Computed values

Rb2PdH6 (No. 225), +1.6% uniaxial strain parallel to [110] | DFT (PBEsol) | static εr 6
Na2AgBr3 (Immm), on the lattice of Na2AgCl3 | DFT (PBEsol) | static εr 7
Sr3Ca3GeO8 (No. 12), +3% biaxial strain parallel to (001), zero out-of-plane strain | DFT (r2SCAN) | static εr 21
Sc3InO6 (R-3) | r²SCAN+D3(BJ) | static εr 14